{"formula": "O vacancy decorated with NH near the interface of amorphous HfO2 on amorphous SiO2", "case": "1.2 Å into the amorphous HfO2 from interface 1", "xc": "HISS", "remark": "one site in one model; a nearby site is lower; a lower state of another sort isn't counted; a lower structure may be missing; not checked against measurements", "binding energy (positive if bound) relative to a free NH radical (Fermi level at mid-gap of amorphous HfO2) [eV]": 4.61}